Computed values

| Formula | Symmetry | System | Method | Remark | ⁹¹Zr quadrupole coupling constant C_Q [MHz] | Voronoi atomic spin population ρ [electrons] |
|---|---|---|---|---|---|---|
| m-zirconia | - | nearest-neighbor La_Zr–Ti_Zr pair, charge 0, spin 1/2, about C1 symmetry, nucleus: Zr with 7 O at 2.02 to 2.36 Å, 2.18 Å from the atom with the most spin | DD-PBE0 on HSE06 geometries | a lower, rearranged state exists | -41.2 | -0.015 |
| ordered Hf0.5Zr0.5O2 | Pc | Sc_Hf, polar orthorhombic phase, Hf and Zr in alternate (001) planes, charge +1, spin 1, about C1 symmetry, nucleus: Zr with 7 O at 2.10 to 2.24 Å, 2.16 Å from the atom with the most spin | r2SCAN on HSE06 geometries | a lower, rearranged state exists | 14.9 | -0.015 |